First-principles data

At the ωB97M-V (PySCF) level, H3Si–SiH3 bond insertion by BF shows an energy barrier of the insertion reaction of 110.39 kJ/mol.
At the ωB97M-V (Psi4) level, H3SiH2Si–NH2 bond insertion by GaH shows an energy barrier of the insertion reaction of 66.44 kJ/mol.
At the CCSD(T) at the basis limit level, H3Si–SiH3 bond insertion by AlBr shows an energy barrier of the insertion reaction of 129.09 kJ/mol, a ΔE_rxn of -67.97 kJ/mol and a singlet–triplet gap of the inserting species of 277.34 kJ/mol.
At the CCSD(T) at the basis limit level, the insertion of SiHCl into H3Si-SiHCl2 shows an energy barrier of the insertion reaction of 23.65 kJ/mol and a ΔE_rxn of -188.85 kJ/mol.
According to CCSD(T) (PySCF, jul-cc-pV(D+d)Z), H3Si–SnH3 bond insertion by SiCl2 has an energy barrier of the insertion reaction of 80.73 kJ/mol.
According to CCSD(T) at the basis limit, H3C–GeH3 bond insertion by BCl has an energy barrier of the insertion reaction of 121.53 kJ/mol, a ΔE_rxn of -266.39 kJ/mol and a singlet–triplet gap of the inserting species of 247.59 kJ/mol.
According to HSE06 (Psi4), H3Si–SH bond insertion by Si(NH2)(SiH3) has an energy barrier of the insertion reaction of 7.09 kJ/mol.
According to CCSD(T) at the basis limit, the insertion of BF into H3CH2Si-OH has an energy barrier of the insertion reaction of 33.13 kJ/mol and a ΔE_rxn of -218.28 kJ/mol.
According to CCSD(T) at the basis limit, H3Si–SiH3 bond insertion by CHF has an energy barrier of the insertion reaction of 10.02 kJ/mol, a ΔE_rxn of -340.07 kJ/mol and a singlet–triplet gap of the inserting species of 66.52 kJ/mol.
According to CCSD(T) at the basis limit, H3Si–GeH3 bond insertion by AlBr has an energy barrier of the insertion reaction of 108.71 kJ/mol and a ΔE_rxn of -76.79 kJ/mol.
According to CCSD(T) at the basis limit, the insertion of GaF into H3C-SiH3 has an energy barrier of the insertion reaction of 232.83 kJ/mol and a ΔE_rxn of 13.45 kJ/mol.
At the MP2 (Psi4, basis: jun-cc-pV(Q+d)Z) level, H3Si–OH bond insertion by AlF shows an energy barrier of the insertion reaction of 47.32 kJ/mol.
According to CCSD(T) at the basis limit, H3Si–Br bond insertion by BF has an energy barrier of the insertion reaction of 51.91 kJ/mol and a ΔE_rxn of -164.54 kJ/mol.
At the CCSD(T) at the basis limit level, H3C–SiH3 bond insertion by CF(OH) shows an energy barrier of the insertion reaction of 105.09 kJ/mol, a ΔE_rxn of -170.35 kJ/mol and a singlet–triplet gap of the inserting species of 242.77 kJ/mol.
At the CCSD(T) at the basis limit level, H3Si–OH bond insertion by GeHF shows an energy barrier of the insertion reaction of 54.12 kJ/mol and a ΔE_rxn of -64.67 kJ/mol.
According to ωB97M-V (PySCF, def2-TZVPD, basis: jun-cc-pV(Q+d)Z), H3C–SiH3 bond insertion by Al(OH) has an energy barrier of the insertion reaction of 185.71 kJ/mol.
According to CCSD(T) (Psi4, basis: cc-pV(T+d)Z), the insertion of CF(OH) into H3Si-SiH3 has an energy barrier of the insertion reaction of 72.92 kJ/mol.
At the CCSD(T) (Psi4, basis: cc-pV(T+d)Z) level, H3Si–Br bond insertion by CF2 shows an energy barrier of the insertion reaction of 47.80 kJ/mol.
At the CCSD(T) (Psi4, basis: cc-pV(T+d)Z) level, the insertion of BF into H3Si-SiHCl2 shows an energy barrier of the insertion reaction of 96.78 kJ/mol.
According to ωB97M-V (PySCF), H3Si–PH2 bond insertion by SnHF has an energy barrier of the insertion reaction of 99.99 kJ/mol.
According to MP2 (Psi4, basis: jun-cc-pV(Q+d)Z), H3Si–SiH2Cl bond insertion by BCl has an energy barrier of the insertion reaction of 9.73 kJ/mol.
According to CCSD(T) at the basis limit, the insertion of BF into FH2Si-OH has an energy barrier of the insertion reaction of 32.25 kJ/mol and a ΔE_rxn of -194.28 kJ/mol.
According to CCSD(T) at the basis limit, the insertion of As(NH2) into H3Si-SiH3 has an energy barrier of the insertion reaction of 10.66 kJ/mol, a ΔE_rxn of -200.01 kJ/mol and a singlet–triplet gap of the inserting species of -19.38 kJ/mol.
At the CCSD(T) at the basis limit level, H3Si–OH bond insertion by GaCl shows an energy barrier of the insertion reaction of 129.20 kJ/mol and a ΔE_rxn of 14.46 kJ/mol.